According to r2SCAN+rVV10, rhombohedral RbLaSe$_{2}$(10-14) with a cubic potassium bromide (100) overlayer has a work per unit area to separate the interface into two free surfaces of 0.523 J/m^2, a shortest interatomic distance across the interface of 3.20 Å and an interfacial dipole energy of -0.388 eV.